{"formula": "NiPtFe3", "sg": "P4mm, #99", "xc": "GGA-PBEsol", "density of states within about 0.2 eV of the Fermi level [states/eV per atom]": 0.866, "spin polarisation near the Fermi level [%]": -42.13, "largest spin moment on one atom [μB]": 2.818}
{"formula": "TiMoS2Te2", "case": "2D sheet", "xc": "GGA-PBE", "density of states within about 0.2 eV of the Fermi level [states/eV per atom]": 0.840}
{"formula": "Zn2AuNi2Ti", "sg": "P4mm, #99", "case": "biaxially strained by -2.4% in the (100) plane", "xc": "r²SCAN+SOC", "density of states within about 0.2 eV of the Fermi level [states/eV per atom]": 0.665}
{"formula": "ordered Hg1.5Cd1.5Sb2", "sg": "P-42m, #111", "case": "under an applied pressure of 6 GPa", "xc": "GGA-PBEsol", "remark": "doubtful", "density of states within about 0.2 eV of the Fermi level [states/eV per atom]": 0.292}
{"formula": "Al2Ti", "sg": "Immm", "xc": "GGA-PBEsol", "density of states within about 0.2 eV of the Fermi level [states/eV per atom]": 0.986, "mean Fermi velocity [10⁵ m/s]": 3.175}
{"formula": "BiAg2PO6", "sg": "R3, #146", "case": "+2.4% [0001] uniaxial strain", "xc": "PW91", "remark": "doubtful", "density of states within about 0.2 eV of the Fermi level [states/eV per atom]": 0.145}
{"formula": "TiVCN", "sg": "P4/mmm, #123", "case": "+2% [001] uniaxial strain", "xc": "DFT-LDA", "density of states within about 0.2 eV of the Fermi level [states/eV per atom]": 0.525, "mean Fermi velocity [10⁵ m/s]": 4.959, "uniaxial stress, positive in tension [GPa]": 12.18}
{"formula": "Pd4Pt2Si3", "sg": "Amm2", "case": "on the lattice of Pd4Ni2Si3", "xc": "GGA-PBEsol", "density of states within about 0.2 eV of the Fermi level [states/eV per atom]": 0.171}
{"formula": "Ta3Te2Se", "sg": "P-6m2, #187", "xc": "GGA-PBE", "density of states within about 0.2 eV of the Fermi level [states/eV per atom]": 0.777}
{"formula": "VCrTe4", "sg": "P2/m, #10", "xc": "DFT-LDA", "density of states within about 0.2 eV of the Fermi level [states/eV per atom]": 0.783, "spin polarisation near the Fermi level [%]": 68.07, "largest spin moment on one atom [μB]": 2.471}
{"formula": "ReMoS3Te", "sg": "P3m1, #156", "xc": "DFT-LDA", "density of states within about 0.2 eV of the Fermi level [states/eV per atom]": 0.357}
{"formula": "Ta4C5", "sg": "I4/m", "case": "-1% biaxial strain in the (001) plane", "xc": "GGA-PBE", "density of states within about 0.2 eV of the Fermi level [states/eV per atom]": 0.381, "energy relative to the unstrained cell [meV/atom]": 4.339, "mean in-plane stress, positive in tension [GPa]": -5.823}